Computed values

ordered WSi₀.₅Ge₀.₅ [No. 10], constrained to the Ti₂SiGe lattice
functional: N12
remark: doubtful: a control may not isolate what it is meant to, or may not be quite as described
average DOS within approximately ±0.2 eV of the Fermi level: 0.803 states/eV per atom
average band velocity magnitude at E_F: 4.512 10⁵ m/s

VTe₂ [No. 187]
functional: TASK
highest spin moment of any atom: 1.576 μ_B

W₂RuNi [No. 25], uniaxial strain ε = +2% along [001]
functional: r2SCAN
average band velocity magnitude at E_F: 3.516 10⁵ m/s
E_strained − E_unstrained: 5.277 meV per atom
uniaxial stress (+ tensile, − compressive): 6.226 GPa

sphalerite-type CdTe, uniaxial strain ε = +0.8% along [110]
functional: PBEsol
E_strained − E_unstrained: 0.244 meV per atom
uniaxial stress (+ tensile, − compressive): 0.318 GPa